Q: What does HSE06 ΔSCF on r2SCAN+rVV10 geometries give for an F atom (bonded to Mo; one of 4 alike) of intact adsorbed MoF6 on bare amorphous InGaZnO4 (coverage 0.86 per nm²) (remark: not checked against measurements; one small patch, and a learned potential made the glass; partly dissociated, with a bond stretched by over 18%; a bond of the surface opens; less sure, as electrons probably drifted into a level that the hole pulls down)?
A: The F 1s core-level shift with respect to Mo-bound F in gaseous MoF$_6$ is -1.99 eV.

Q: What does DFT-PBEsol give for the point defect Sc$_\text{Ni}$ in fcc Ni?
A: The local magnetic moment on the solute atom is -0.1 μB and the difference in total spin moment between the defective and perfect supercells, M(defect) − M(perfect) is -3.3 μB.

Task: estimate the r2SCAN+rVV10 result for the reaction GeCl2(g) → GeCl2* (addition to dangling bonds; the Ge atom bridges the two sites) at the two atoms of one dimer (bare Ge and bare Ge) on otherwise H-saturated Si(001)(2×1) (2.36 nm² cell) (remark: not checked against measurements; one of the step's bonds has already formed).
Answer: adsorption energy before reaction (negative if bound) -1.24 eV

Task: estimate the r2SCAN + Boltzmann transport with a constant mean free path result for TaBe$_{12}$ (space group #139) (r2SCAN structure) (remark: this method missed its lab check).
Answer: ordinary R$_H$ at 295 K (H ∥ a, low-field limit, negative if electron-like) 2.04 ×10⁻¹⁰ m³/C, low-field ordinary Hall coefficient R$_H$ at 295 K for B ∥ c 1.98 ×10⁻¹⁰ m³/C and ordinary ⟨R$_H$⟩ (295 K, B → 0, orientation average) 2.02 ×10⁻¹⁰ m³/C

Task: estimate the ωB97X-D3(BJ) result for gaseous SiH2(OEt) (name: ethoxodihydridosilicon).
Answer: zero-point energy E$_{ZP}$ 2.359 eV

Task: estimate the r2SCAN+rVV10 result for polar orthorhombic (Pca21) Hf$_{0.5}$Zr$_{0.5}$O$_2$ with Sb on 6.25% of the cation sites and compensating vacancies on 1.56% of the O sites (stress-free, one quasi-random Hf15Zr15Sb2O63 cell).
Answer: effective coordination of Sb atoms 5.0, average bond distance of Sb to its bonded neighbors 2.168 Å, effective coordination of Hf atoms 6.7, average bond distance of Hf to its bonded neighbors 2.129 Å, effective coordination of Zr atoms 6.6 and average bond distance of Zr to its bonded neighbors 2.144 Å

Task: estimate the DFT-r2SCAN result for an O atom (of a hydroxyl; neighbours Ga at 1.98 Å (which has 5 O), In at 2.32 Å (5 O), In at 2.34 Å (5 O); H at 0.986 Å; 0.99 Å from the defect) at interstitial H (charge +1; as a hydroxyl; nearest metals Ga at 2.4 Å, In at 2.7 Å, In at 2.8 Å, Ga at 2.9 Å and Zn at 3.0 Å) in a-InGaZnO (In:Ga:Zn = 2:1:1) (remark: not checked against measurements; a learned potential made the glass; without the cell's charged background, about 0.2 eV higher per unit of positive charge; with the core hole its sign may differ).
Answer: initial-state O 1s core-level shift (CLS) from the mean O binding energy in the defect-free film 0.80 eV and initial-state O 1s core-level binding energy shift relative to the same atom in the defect-free structure 1.33 eV

Q: What does B2GP-PLYP-D3(BJ)//ωB97X-D3(BJ) give for the gas-phase dissociative ionization e⁻ + SiMe3(NMe2) → SiMe2(NMe2)⁺ + CH3 + 2 e⁻ (remark: not checked against measurements)?
A: The 0 K thermochemical limit for the reaction is 9.13 eV.

Task: estimate the r2SCAN ΔSCF on HSE06 geometries result for a Si atom (bonded to 1 O at 1.61 Å and 3 C at 1.84 to 1.98 Å; 2.2 Å from the defect's centre; 0.2 Å into the 4H-SiC from the interface at the C face (000-1) of 4H-SiC) at interstitial C (charge +2; 2.3 Å into the 4H-SiC from the interface at the C face (000-1) of 4H-SiC) in a stack of SiO$_2$/4H-SiC structure with polar interfaces (remark: atoms' shifts narrowly missed their lab check; one small model of the interface; the frozen core made Si's shifts 12% too large in test molecules).
Answer: Si 2p BE shift vs. the same atom without the defect 2.20 eV

Q: What does r2SCAN on r2SCAN+rVV10 geometries give for Y substituting for Zr at the 180° domain wall on (100) in ferroelectric orthorhombic (Pca2_1) ZrO$_2$ (with the tetragonal pattern reversed and the polar layers in register, charge -1, defect at (0, 0, 0) of the non-polar parent's cell, one defect per 51 Å² of wall) (remark: not checked against measurements; uncorrected for its images' field, which can attract the wall)?
A: The defect–domain-wall binding energy (positive = attractive) is 0.093 eV and the magnitude of the defect energy difference between the two domains is 0.000 eV.

Q: What does CCSD(T)//ωB97X-D3(BJ) give for the reaction GaH(OH$_2$)(g) + e⁻ → GaH⁺(g) + H$_2$O(g) + 2e⁻ (remark: not checked against measurements)?
A: The 0 K thermochemical limit for the reaction is 8.72 eV.

Q: What does collision-limit rate theory on PBE0-D3(BJ)//ωB97X-D3(BJ) give for the gas-phase formation of AlClF$_2$ and Al(CH$_3$)$_2$F from AlF$_3$ and Al(CH$_3$)$_2$Cl via ligand exchange (remark: not checked against measurements; no saddle was found, and the real rate may be far lower; the pair may be trapped as a complex)?
A: The upper bound on log10 k$_{HPL}$ at 100 °C (k in cm³/molecule/s) is -9.6, the upper bound on log10 k$_{HPL}$ at 200 °C (k in cm³/molecule/s) is -9.5, the upper bound on log10 k$_{HPL}$ at 300 °C (k in cm³/molecule/s) is -9.5 and the upper bound on log10 k$_{HPL}$ at 400 °C (k in cm³/molecule/s) is -9.4.

Task: estimate the HSE06-D3(BJ)//r2SCAN+rVV10 result for the etch step (*Ge)3GeCl + NH3(g) → (*Ge)3Ge(NH2) + HCl(g) (NH3 replacing Cl) on Ge(111), with one Cl on each top Ge atom (1.25 nm² cell) (remark: not checked against measurements).
Answer: reactant adsorption energy (negative if bound) -0.13 eV

Q: What does HSE06-D3(BJ)//r2SCAN+rVV10 give for the etch step (*O)SiF3 + HBr(g) → *OH + SiBrF3(g) (HBr breaking the last Si-O back bond; once the site has reacted with 2 HF) on a-SiO$_2$ with 4.1 surface OH sites per nm² (at the Si that starts bonded to F at 1.56, F at 1.57, F at 1.57 and O at 1.60 Å, whose 1.60 Å bond breaks, 1.45 nm² cell) (remark: not checked against measurements; one patch of a glass that a learned potential made; one site of one small amorphous model; the surface is metastable, as it has a lower form)?
A: The reactant adsorption energy (negative if bound) is -0.41 eV, the reaction energy ΔE$_r$ (free reactants → free products) is 0.54 eV, the energy of reaction for the most favourable site examined, with reactants and products at infinite separation is 0.39 eV and the reaction energy from separated reactants to adsorbed products is 0.12 eV.

Task: estimate the DFT-HSE06 result for Cr3Si-type Mo$_3$Al (remark: not checked against measurements).
Answer: product of bulk resistivity and electron mean free path, ρ₀λ, for constant mean free path 14.2 ×10⁻¹⁶ Ω m²

Q: What does r2SCAN+rVV10 give for the removal of one surface atom as NiCl2(g) on NiO(100), starting from the clean surface, with 2.9 O per nm² each exchanged for 2 Cl (1.38 nm² cell) (remark: not checked against measurements; a rebuilt layer, which a real surface needn't reach; an upper bound)?
A: The lowest removal energy found among the sites, with any ligands supplied by the surface is 2.53 eV.

Q: What does DD-RSH-CAM give for the point defect C$_\text{Te}$ in α-Bi$_2$Te$_3$ (on the 6c site with 3 Bi + 2 Te neighbours at a mean 3.36 Å) (remark: this charge state isn't settled)?
A: The C–Te nearest-neighbour bond length for charge +4 is 2.01 Å, the carbon displacement from the lattice site in the +4 charge state is 4.57 Å, the C–Te nearest-neighbour bond length for charge +1 is 2.12 Å, the carbon displacement from the lattice site in the +1 charge state is 1.18 Å, the C–Bi nearest-neighbour bond length for charge -1 is 2.33 Å and the carbon displacement from the lattice site in the -1 charge state is 0.94 Å.

Task: estimate the transition-state theory on r2SCAN+rVV10 result for one Ar atom in TiO$_2$ (amorphous) (remark: not checked against measurements; a learned potential made the glass; uncertain by an order of magnitude or more; a real film may be far more permeable; in some cells the gas only turns or shifts at the saddle, or the barrier is only a lower bound for its path, or a lower path may be missing, or what the saddle joins is unconfirmed, or the top is approximate, as no saddle converged).
Answer: lg P at 25 °C (permeability P in mol/(m·s·Pa), dilute permeant, median over 5 cells) -82.2, lg P at 200 °C (permeability P in mol/(m·s·Pa), dilute permeant, median over 5 cells) -57.0 and lg P at 400 °C (permeability P in mol/(m·s·Pa), dilute permeant, median over 5 cells) -44.3

Task: estimate the transition-state theory on r2SCAN+rVV10 result for the reaction MoF6 → MoF5* + F* (with one of the surface's O pulled off it and onto the Mo in the product's settled form) on amorphous HfO2 with 6.7 OH per nm² (1.19 nm² cell, gas at 10 Pa) (remark: this method missed its lab check on sticking probabilities; a higher saddle may lie on the way; one patch of a glass that a learned potential made; other bonds change too).
Answer: log10 of the rate constant of the reverse reaction in s⁻¹ at 250 °C 1.5 and lg of the reactive collision probability at the surface at 250 °C 0.0

Task: estimate the DFT-PBEsol result for TiO$_2$:Zr (rutile, 1 Zr_Ti in 8 f.u.) ((110) film clamped to the lattice of RuO2, space group P1) (remark: not checked against measurements; functionals give different space groups; for one orientation of the dopants).
Answer: min. optical phonon freq. at Γ (24 atoms/cell, no NAC) 25 cm^-1 and Gamma-point frequency of the top optical branch (24-atom cell, nonanalytic term omitted) 826 cm^-1

Task: estimate the RPBE//rev-vdW-DF2 result for the reaction cyclo[CH(SiH3)CHCHCHCH]* → (Cp)* + SiH3* on Si-terminated tetragonal MoSi2(112) (remark: not checked against measurements; the surface itself rearranges).
Answer: ΔE$_r$ (each adsorbed species calculated separately) -0.19 eV

Task: estimate the HSE06 + transition-state theory with r2SCAN prefactors result for an O vacancy holding two H in amorphous In-Ga-Zn oxide (In:Ga:Zn = 1:3:2) (mean over sites) (remark: a learned potential made the glass; not checked against measurements).
Answer: decimal logarithm of the per-second rate of the lowest-barrier step from two metal-bonded H to one metal-bonded H plus a hydroxyl group at 100 °C, charge 0 -4.7, decimal logarithm of the per-second rate of the lowest-barrier step from two metal-bonded H to one metal-bonded H plus a hydroxyl group at 250 °C, charge 0 0.5 and decimal logarithm of the per-second rate of the lowest-barrier step from two metal-bonded H to one metal-bonded H plus a hydroxyl group at 400 °C, charge 0 3.5

Q: What does r2SCAN-D4//ωB97X-D3(BJ) give for the gas-phase ion-pair formation e⁻ + SnH → Sn⁺ + H⁻ + e⁻ (remark: not checked against measurements)?
A: The 0 K thermochemical limit for the reaction is 9.11 eV.

Q: What does HSE06+D3(BJ)//r2SCAN+rVV10 give for Ru_4 supported on β-Si$_3$N$_4$ (10-10) with 4.5 NH$_2$ per nm² and 4.5 NH per nm² (lowest form found, unreacted with the surface) (remark: the same calculation in r2SCAN+rVV10 missed its lab check; may include a change of the surface itself)?
A: The energy released per atom on forming the adsorbed cluster from free gas-phase atoms (positive if exothermic) is 3.05 eV and the dissociation energy into adsorbed 2-atom and 2-atom clusters is 3.03 eV.